DFT results

Calculations on SrPt4Si12 in Im-3, No. 204 with DFT (r2SCAN) yield an electric field gradient (EFG) Vzz at strontium nuclei of 0.00 ×10²¹ V/m², an electric field gradient (EFG) Vzz at silicon nuclei of 1.83 ×10²¹ V/m² and a quadrupole asymmetry parameter for silicon of 0.86.